Simulation summary

The (0 1 0) face of monoclinic Cu2GeS3 in #9 (16.7 Å film) was studied in LDA (remark: doubtful: it includes the strain energy of another functional's geometry), where its surface formation energy equals 0.64 J/m2.

The (100) surface of Ga2PAs in Pmn21 (4.0 Å film) was studied in PBE+D3(BJ) (remark: doubtful: it includes the strain energy of another functional's geometry), where its surface formation energy equals 0.73 J/m2.